Calculated properties

the surface reaction of adsorbed ZrCl4 with adsorbed H, giving adsorbed ZrCl3 and HCl, on the Al-terminated (110) face of D0₂₃-type ZrAl3 was studied in harmonic transition-state theory on r2SCAN+rVV10//rev-vdW-DF2 (remark: the same calculation in rev-vdW-DF2 missed its lab check on barriers), where its log10(kf/s⁻¹) at 200 °C, per site at unit coverages equals -13.7, its log10(kf/s⁻¹) at 300 °C, per site at unit coverages equals -8.7, its log10(kf/s⁻¹) at 400 °C, per site at unit coverages equals -5.2 and its log10(k_rev/s⁻¹) at 300 °C, per site at unit coverages equals 11.2.